Computed values

At the rev-vdW-DF2 level, the band of the Si-O stretch of OH bonded to Si (mixed with the bend of OH bonded to Si; motion of the slab's own bonds; 3 modes per cell) at the reacting site before the step Hf-O-H* + ZrCl4 → Hf-O-ZrCl3* + HCl (earlier: HfCl4 binds at O-H and loses Cl as HCl, then H2O replaces the grafted group's Cl with OH, releasing HCl (three times)) on α-cristobalite SiO₂(101) surface with 4.9 single silanol groups per nm² (1.6 nm² per periodic cell) (remark: not checked against measurements) shows an IR intensity per cell with the field normal to the surface of 220 km/mol.
According to PBEsol, the band of the scissor of BH2 bonded to two Ge (one mode per cell) at the reacting site after the step B2H6(g) → BH3* + BH3(g) (at the two atoms of one dimer (bare Ge and bare Ge)) on otherwise H-covered Si(001)-2×1, with its top layer of Ge (2.4 nm² per periodic cell) (remark: not checked against measurements; the product may have lower forms) has an IR intensity per cell with the field normal to the surface of 15 km/mol.